Calculated properties

Crystal & Space group & Theory & Result \\
\hline
RnF4 & P2_1/c & r2SCAN+rVV10 & heat of formation -1.08 eV/atom \\
WSnSrO6 & P-31c & r²SCAN & hole effective mass m_h* in the (001) plane 7.3 mₑ; hole effective mass along c 5.4 mₑ \\
Na2Si2O5 & Pna2_1 & r²SCAN & electron effective mass m_n* (density of states) 0.50 mₑ; 300 K effective density of conduction-band states N_C 8.8e+18 cm^-3; energy separation to the next conduction band 1.03 eV; hole mass 8.5 mₑ; hole DOS effective mass 17 mₑ; 300 K effective density of valence-band states N_V 1.7e+21 cm^-3 \\
TaCuS2 & P6_3mc & r²SCAN & ε″ (interband, 0.5 eV) 0.00; ε″ (interband, 0.75 eV) 0.00; ε″ (interband, 1 eV) 0.01; ε″ (interband, 1.25 eV) 2.2; ε″ (interband, 1.5 eV) 6.1; ε″ (interband, 2 eV) 16 \\